First-principles data

## CuPtO2 (Pmna)
r²SCAN and HSE06 results
max. polar LO freq.: 655 cm-1